Simulation summary

MgNiO2 in I41/amd, +2% biaxial strain in the (001) plane; AM05+SOC (remark: not the ground state); magnetization M: 0.4 μB/atom
BaMnP in P4/nmm, no. 129; DFT-LDA; magnetization M: 0.5 μB/atom
alpha-Sr₂VO₄, (001) biaxial strain, ε = +3%; GGA-PBEsol; magnetization M: 0.1 μB/atom
CaV₂O₄ in Fd3̄m, no. 227; r²SCAN+rVV10; magnetization M: 0.6 μB/atom
WCu₅ in R32, no. 155; PBEsol+SOC; magnetization M: 0.1 μB/atom
antiperovskite tetracobalt nitride, (001) biaxial strain, ε = +0.8%; r2SCAN meta-GGA; magnetization M: 1.4 μB/atom
EuLa₂O₄I in P4/mmm, no. 123; LDA+U; magnetization M: 0.8 μB/atom
Co₄Si in I4/m, no. 87; AM05; magnetization M: 0.9 μB/atom
Ni₂Ag₃ in R3̄m, no. 166; HSE12s (remark: doubtful: the run may have ended in a false, metastable or unconverged electronic or spin state); magnetization M: 0.5 μB/atom
Y2MoNbSi2 in P-4m2; r²SCAN+D3(BJ)-ATM; magnetization M: 0.2 μB/atom
Cd₃Mn₃Se₄Te₂ in P3m1, no. 156, fixed Mg₃Mn₃Se₄Te₂ cell; HLE17; magnetization M: 1.2 μB/atom
NiCu₂Al in F4̄3m, no. 216, fixed PtCu₂Al cell; GGA-PBEsol; magnetization M: 0.0 μB/atom
OsAgO₄ in I4̄, no. 82; OFR2; magnetization M: 0.1 μB/atom
PdNi₅ in P6̄m2, no. 187; GGA-PBEsol; magnetization M: 0.6 μB/atom
NiGa₂Se₄ in I4̄2m, no. 121; MGGAC; magnetization M: 0.0 μB/atom
CdV₂Te₄ in C2/m, no. 12; vdW-DF2; magnetization M: 0.6 μB/atom